Simulation summary

According to r²SCAN, the Mg-Zr-In compound MgZr9In2 (space group P4/mmm, no. 123) has an absorption cross section per particle volume (C_abs/V) for a small sphere immersed in water, 400 to 700 nm of 15 μm²/μm³ and an absorption cross section per particle volume (C_abs/V) for a small sphere immersed in water, 700 to 1350 nm of 4.3 μm²/μm³.

At the r²SCAN level, the Zr-W-Mo compound ZrW6Mo5 (space group Immm, no. 71) shows an absorption cross section per particle volume (C_abs/V) for a small sphere immersed in water, 400 to 700 nm of 10 μm²/μm³ and an absorption cross section per particle volume (C_abs/V) for a small sphere immersed in water, 700 to 1350 nm of 4.1 μm²/μm³.